With GGA-PBE, we obtain for Cu2ZnTiSe4 (space group I-42m) a minimum optical phonon frequency ω_min at the Γ point (imaginary modes negative) of 43.75 cm-1.